Calculated properties

- Fe5Pt2Ni (Pbam), neutral vacant Ni site, periodic cell with 32 atoms: HSE density of states within about 0.4 eV of the Fermi energy 0.315 states/eV per atom, electron spin polarization in an energy window around E_F -44.18 %, net spin magnetisation per cell 68.55 μB, maximum local spin moment 3.419 μB